We ran HSE06 on SrAl(HAsO$_4$)(AsO$_4$)·2H$_2$O (P2$_1$) and found that its computed band gap E$_g$ is 5.8 eV.

When ZrSn$_2$ (Fddd) is calculated with r²SCAN+rVV10, the computed band gap E$_g$ is 0.0 eV.

We ran HSEsol on NaGaTe2 (I4/mcm) and found that its computed band gap E$_g$ is 0.8 eV.

When Mg$_3$Al$_2$N$_4$ (C2/c) is calculated with DD-r²SCANH, the computed band gap E$_g$ is 5.1 eV.